Task: estimate the PBE0-D3(BJ) result for the gas-phase reaction HfI2 → HfI + I.
Answer: Hf-I bond length to the leaving ligand in the reactant 2.672 Å, cumulative Wiberg-Mayer bond order of the leaving ligand to the remaining fragment 1.07, relaxed bond force constant k$_{relaxed}$ for the bond that dissociates 165 N/m, atoms-in-molecules (AIM) charge on the leaving ligand in the reactant -0.60 e and D$_e$ to unrelaxed fragments 416 kJ/mol